Simulation summary

formula, system, method, nearest-neighbour Cu–W spacing (minimum) [Å], q_Bader(Cu solute) [e], solute-induced expansion normal to the boundary (relative to the clean boundary) [Å]
Cu at the Σ5 symmetric tilt GB in bcc W with boundary plane (310) and tilt axis [001], "substituting for W, 3.15 solute atoms per nm²", r²SCAN, 2.53, -0.42, -0.13